Simulation summary

Q: What does a collision-limit estimate on CCSD(T)//PBE0-D3(BJ) give for the gas-phase reaction P(OMe)3 → P(OMe)2 + OMe (remark: not checked against measurements)?
A: The log10 of the upper limit to the high-pressure-limit rate constant (s⁻¹) at 200 °C is -23.9, the log10 of the upper limit to the high-pressure-limit rate constant (s⁻¹) at 300 °C is -16.4 and the log10 of the upper limit to the high-pressure-limit rate constant (s⁻¹) at 400 °C is -11.1.

Q: What does a collision-limit estimate on ωB97M-V//PBE0-D3(BJ) give for the gas-phase reaction SbMe2(NiPr2) → SbMe2 + NiPr2 (remark: not checked against measurements)?
A: The log10 of the upper limit to the high-pressure-limit rate constant (s⁻¹) at 200 °C is -3.8, the log10 of the upper limit to the high-pressure-limit rate constant (s⁻¹) at 300 °C is 0.3 and the log10 of the upper limit to the high-pressure-limit rate constant (s⁻¹) at 400 °C is 3.2.

Task: estimate the a collision-limit estimate on CCSD(T)//PBE0-D3(BJ) result for the gas-phase reaction GeF3 → GeF2 + F (remark: not checked against measurements).
Answer: log10 of the upper limit to the high-pressure-limit rate constant (s⁻¹) at 200 °C -12.9, log10 of the upper limit to the high-pressure-limit rate constant (s⁻¹) at 300 °C -7.7 and log10 of the upper limit to the high-pressure-limit rate constant (s⁻¹) at 400 °C -4.1

Q: What does a collision-limit estimate on PBE0-D3(BJ) give for the gas-phase reaction TeMe(NHMe) → TeMe + NHMe (remark: not checked against measurements; spin-orbit coupling is treated only roughly)?
A: The log10 of the upper limit to the high-pressure-limit rate constant (s⁻¹) at 200 °C is -2.3, the log10 of the upper limit to the high-pressure-limit rate constant (s⁻¹) at 300 °C is 1.3 and the log10 of the upper limit to the high-pressure-limit rate constant (s⁻¹) at 400 °C is 3.7.

Q: What does a collision-limit estimate on CCSD(T)//PBE0-D3(BJ) give for the gas-phase reaction ScEt3 → ScEt2 + Et (remark: not checked against measurements)?
A: The log10 of the upper limit to the high-pressure-limit rate constant (s⁻¹) at 200 °C is -13.6, the log10 of the upper limit to the high-pressure-limit rate constant (s⁻¹) at 300 °C is -7.8 and the log10 of the upper limit to the high-pressure-limit rate constant (s⁻¹) at 400 °C is -3.8.

Task: estimate the a collision-limit estimate on r2SCAN-D4//PBE0-D3(BJ) result for the gas-phase reaction Hf(iBu)(OMe)3 → Hf(OMe)3 + iBu (remark: not checked against measurements).
Answer: log10 of the upper limit to the high-pressure-limit rate constant (s⁻¹) at 200 °C -9.0, log10 of the upper limit to the high-pressure-limit rate constant (s⁻¹) at 300 °C -3.6 and log10 of the upper limit to the high-pressure-limit rate constant (s⁻¹) at 400 °C 0.2

Task: estimate the a collision-limit estimate on ωB97M-V//PBE0-D3(BJ) result for the gas-phase reaction BCl2(NH2) → BCl2 + NH2 (remark: not checked against measurements).
Answer: log10 of the upper limit to the high-pressure-limit rate constant (s⁻¹) at 200 °C -44.5, log10 of the upper limit to the high-pressure-limit rate constant (s⁻¹) at 300 °C -33.5 and log10 of the upper limit to the high-pressure-limit rate constant (s⁻¹) at 400 °C -25.7

Task: estimate the a collision-limit estimate on r2SCAN-D4//PBE0-D3(BJ) result for the gas-phase reaction VPh4 → VPh3 + Ph (remark: not checked against measurements).
Answer: log10 of the upper limit to the high-pressure-limit rate constant (s⁻¹) at 200 °C -9.4, log10 of the upper limit to the high-pressure-limit rate constant (s⁻¹) at 300 °C -4.3 and log10 of the upper limit to the high-pressure-limit rate constant (s⁻¹) at 400 °C -0.7

Q: What does a collision-limit estimate on ωB97M(2)//PBE0-D3(BJ) give for the gas-phase reaction PbEt4 → PbEt3 + Et (remark: not checked against measurements)?
A: The log10 of the upper limit to the high-pressure-limit rate constant (s⁻¹) at 200 °C is -5.3, the log10 of the upper limit to the high-pressure-limit rate constant (s⁻¹) at 300 °C is -0.9 and the log10 of the upper limit to the high-pressure-limit rate constant (s⁻¹) at 400 °C is 2.1.

Task: estimate the a collision-limit estimate on PBE0-D3(BJ) result for the gas-phase reaction LaCp2I → LaCp2 + I (remark: not checked against measurements).
Answer: log10 of the upper limit to the high-pressure-limit rate constant (s⁻¹) at 200 °C -27.4, log10 of the upper limit to the high-pressure-limit rate constant (s⁻¹) at 300 °C -19.9 and log10 of the upper limit to the high-pressure-limit rate constant (s⁻¹) at 400 °C -14.6

Q: What does a collision-limit estimate on PBE0-D3(BJ) give for the gas-phase reaction Ir(Me-amd)(CO)2 → Ir(Me-amd)(CO) + CO (Me-amd: N,N'-dimethylacetamidinato) (remark: not checked against measurements)?
A: The log10 of the upper limit to the high-pressure-limit rate constant (s⁻¹) at 200 °C is -13.9, the log10 of the upper limit to the high-pressure-limit rate constant (s⁻¹) at 300 °C is -8.2 and the log10 of the upper limit to the high-pressure-limit rate constant (s⁻¹) at 400 °C is -4.3.

Task: estimate the a collision-limit estimate on ωB97M-V//PBE0-D3(BJ) result for the gas-phase reaction Ga(GeH3)Cl2 → GaCl2 + GeH3 (remark: not checked against measurements).
Answer: log10 of the upper limit to the high-pressure-limit rate constant (s⁻¹) at 200 °C -12.2, log10 of the upper limit to the high-pressure-limit rate constant (s⁻¹) at 300 °C -7.0 and log10 of the upper limit to the high-pressure-limit rate constant (s⁻¹) at 400 °C -3.3

Q: What does a collision-limit estimate on ωB97M-V//PBE0-D3(BJ) give for the gas-phase reaction BCl(NH2)2 → BCl(NH2) + NH2 (remark: not checked against measurements)?
A: The log10 of the upper limit to the high-pressure-limit rate constant (s⁻¹) at 200 °C is -41.4, the log10 of the upper limit to the high-pressure-limit rate constant (s⁻¹) at 300 °C is -30.9 and the log10 of the upper limit to the high-pressure-limit rate constant (s⁻¹) at 400 °C is -23.6.

Task: estimate the a collision-limit estimate on CCSD(T)//PBE0-D3(BJ) result for the gas-phase reaction GeCl3(SH) → GeCl3 + SH (remark: not checked against measurements).
Answer: log10 of the upper limit to the high-pressure-limit rate constant (s⁻¹) at 200 °C -16.5, log10 of the upper limit to the high-pressure-limit rate constant (s⁻¹) at 300 °C -10.5 and log10 of the upper limit to the high-pressure-limit rate constant (s⁻¹) at 400 °C -6.4

Q: What does a collision-limit estimate on ωB97M(2)//PBE0-D3(BJ) give for the gas-phase reaction SiH2(NMe2)2 → SiH2(NMe2) + NMe2 (remark: not checked against measurements)?
A: The log10 of the upper limit to the high-pressure-limit rate constant (s⁻¹) at 200 °C is -23.4, the log10 of the upper limit to the high-pressure-limit rate constant (s⁻¹) at 300 °C is -15.8 and the log10 of the upper limit to the high-pressure-limit rate constant (s⁻¹) at 400 °C is -10.4.

Q: What does a collision-limit estimate on PBE0-D3(BJ) give for the gas-phase reaction Pt(Me-amd)2 → Pt(Me-amd) + Me-amd (Me-amd: N,N'-dimethylacetamidinato) (remark: not checked against measurements)?
A: The log10 of the upper limit to the high-pressure-limit rate constant (s⁻¹) at 200 °C is -28.6, the log10 of the upper limit to the high-pressure-limit rate constant (s⁻¹) at 300 °C is -19.8 and the log10 of the upper limit to the high-pressure-limit rate constant (s⁻¹) at 400 °C is -13.6.

Task: estimate the a collision-limit estimate on PBE0-D3(BJ) result for the gas-phase reaction SeCl(NEt2) → SeCl + NEt2 (remark: not checked against measurements).
Answer: log10 of the upper limit to the high-pressure-limit rate constant (s⁻¹) at 200 °C -5.7, log10 of the upper limit to the high-pressure-limit rate constant (s⁻¹) at 300 °C -1.4 and log10 of the upper limit to the high-pressure-limit rate constant (s⁻¹) at 400 °C 1.6

Q: What does a collision-limit estimate on PBE0-D3(BJ) give for the gas-phase reaction YCl2(NEtMe) → YCl2 + NEtMe (remark: not checked against measurements)?
A: The log10 of the upper limit to the high-pressure-limit rate constant (s⁻¹) at 200 °C is -19.8, the log10 of the upper limit to the high-pressure-limit rate constant (s⁻¹) at 300 °C is -12.9 and the log10 of the upper limit to the high-pressure-limit rate constant (s⁻¹) at 400 °C is -8.1.

Task: estimate the a collision-limit estimate on ωB97M(2)//PBE0-D3(BJ) result for the gas-phase reaction WF4(OH)2 → WF4(OH) + OH (remark: not checked against measurements).
Answer: log10 of the upper limit to the high-pressure-limit rate constant (s⁻¹) at 200 °C -23.0, log10 of the upper limit to the high-pressure-limit rate constant (s⁻¹) at 300 °C -15.9 and log10 of the upper limit to the high-pressure-limit rate constant (s⁻¹) at 400 °C -10.9

Q: What does a collision-limit estimate on ωB97M(2)//PBE0-D3(BJ) give for the gas-phase reaction TiI4 → TiI3 + I (remark: not checked against measurements)?
A: The log10 of the upper limit to the high-pressure-limit rate constant (s⁻¹) at 200 °C is -11.4, the log10 of the upper limit to the high-pressure-limit rate constant (s⁻¹) at 300 °C is -6.3 and the log10 of the upper limit to the high-pressure-limit rate constant (s⁻¹) at 400 °C is -2.7.

Q: What does a collision-limit estimate on PBE0-D3(BJ) give for the gas-phase reaction InMe3(PMe3) → InMe3 + PMe3 (remark: not checked against measurements)?
A: The log10 of the upper limit to the high-pressure-limit rate constant (s⁻¹) at 200 °C is 9.8, the log10 of the upper limit to the high-pressure-limit rate constant (s⁻¹) at 300 °C is 11.3 and the log10 of the upper limit to the high-pressure-limit rate constant (s⁻¹) at 400 °C is 12.3.

Q: What does a collision-limit estimate on ωB97M(2)//PBE0-D3(BJ) give for the gas-phase reaction [MoI5]2 → 2 MoI5 (remark: not checked against measurements; a ground state's spin is unsure)?
A: The log10 of the upper limit to the high-pressure-limit rate constant (s⁻¹) at 200 °C is 11.7.

Q: What does a collision-limit estimate on PBE0-D3(BJ) give for the gas-phase reaction BH2(NH2) → BH2 + NH2 (remark: not checked against measurements)?
A: The log10 of the upper limit to the high-pressure-limit rate constant (s⁻¹) at 200 °C is -45.9, the log10 of the upper limit to the high-pressure-limit rate constant (s⁻¹) at 300 °C is -34.7 and the log10 of the upper limit to the high-pressure-limit rate constant (s⁻¹) at 400 °C is -26.7.

Q: What does a collision-limit estimate on r2SCAN-D4//PBE0-D3(BJ) give for the gas-phase reaction SeH(SMe) → SeH + SMe (remark: not checked against measurements)?
A: The log10 of the upper limit to the high-pressure-limit rate constant (s⁻¹) at 200 °C is -8.2, the log10 of the upper limit to the high-pressure-limit rate constant (s⁻¹) at 300 °C is -3.8 and the log10 of the upper limit to the high-pressure-limit rate constant (s⁻¹) at 400 °C is -0.8.